DFT results

Compound & System & Method & Remark & Result \\
\hline
In at the bcc Mo Σ11 (332)[1$\bar{1}$0] symmetric tilt boundary & Mo-site substitution at the site of greatest compression, GB area per solute 0.93 nm² & DFT-r2SCAN & this method missed its lab check & segregation energy ΔE$_{seg}$ from a bulk Mo substitutional site (negative if bound) 0.34 eV \\
W at the Mo(110)/β-Si$_3$N$_4$(0001) coincidence interface & substituting at the Mo site of greatest compression, areal density one solute per 1.05 nm², 15:2 cell matching, rotation angle 19.5°, Si$_3$N$_4$ in-plane strains of 3.6% and 1.5% & DFT-r2SCAN & not checked against measurements; an idealized interface, with no sites tried inside the Si3N4 & segregation energy ΔE$_{seg}$ from a bulk Mo substitutional site (negative if bound) 0.11 eV \\
Cl at the Mo(110)/TiN(001) coincidence interface & 1 solute per 0.84 nm², 12:10 surface unit cell match, twist angle 26.2°, TiN strain -1.9% and -4.1% & DFT-r2SCAN & not checked against measurements; an idealized interface, with no sites tried inside the TiN & impurity segregation energy from substitutional solution in bulk molybdenum, energetically most favourable site (negative if bound) -2.85 eV \\
Re at the coincidence interface of Mo(110) with Al-terminated α-Al2O3(0001) & one solute atom per 0.77 nm², matched at 11:4 surface cells, rotated by 7.1°, Al2O3 strained by 2.4% and -3.9% & DFT-r2SCAN & not checked against measurements; an idealized interface, with no sites tried inside the Al2O3; the cell's two interfaces act on each other across the thin layer & impurity segregation energy from substitutional solution in bulk molybdenum, energetically most favourable site (negative if bound) -0.34 eV \\
Al at the coincidence interface of Mo(110) with O-terminated α-quartz SiO2(0001) & substituting on the most compressed Mo site, one solute atom per 1.19 nm², matched at 17:6 surface cells, rotated by 4.7°, SiO2 strained by -0.9% and -4.3% & DFT-r2SCAN & not checked against measurements; an idealized interface, with no sites tried inside the SiO2; the partner has distorted & segregation energy ΔE$_{seg}$ from a bulk Mo substitutional site (negative if bound) -0.08 eV \\
Ta-segregated Mo(110)/wz-AlN(000$\bar{1}$) coincidence interface, N-terminated & 1 solute per 0.84 nm², 6:5 surface unit cell match, twist angle 19.5°, AlN strain 1.4% and -0.6% & DFT-PBEsol & not checked against measurements; an idealized interface, with no sites tried inside the AlN & impurity segregation energy from substitutional solution in bulk molybdenum, energetically most favourable site (negative if bound) -0.20 eV \\